- the reaction Mo(C6H6)2* → Mo(C6H6)* + C6H6* on Mo(110) precovered with 9.1 NH per nm², 1.75 nm² cell: rev-vdW-DF2 (remark: the layer has a lower arrangement that the search missed; the barrier may be too high, as the path starts above the reactants' lowest state; the saddle has no imaginary mode on a rigid slab; DFT didn't follow the whole path) dTS(Mo-C), breaking bond 2.33 angstrom, total net Bader charge of the adsorbed species in the TS geometry -0.98 e, ΔZPE‡ (forward) -0.02 eV